Simulation summary

BaAg$_2$As$_4$ in Fddd
functional: DFT-LDA
electronic DOS in a window of about ±0.4 eV centered on the Fermi energy: 0.113 states/eV per atom

Cu$_2$CaCl$_4$ in P$\bar{4}$2m
functional: PET-OMAD-S (machine-learned potential)
elastic constant C$_{11}$: 26.75 GPa
elastic constant C$_{12}$: 20.57 GPa
elastic constant C$_{13}$: 17.05 GPa
elastic constant C$_{33}$: 24.26 GPa
elastic constant C$_{44}$: -8.47 GPa

ZrTi2O6 in Cm
functional: r2SCAN meta-GGA
mean atomic volume: 11.6 Å^3/atom

PtAl$_7$ in C2/m
functional: SCAN
electronic DOS in a window of about ±0.2 eV centered on the Fermi energy: 0.325 states/eV per atom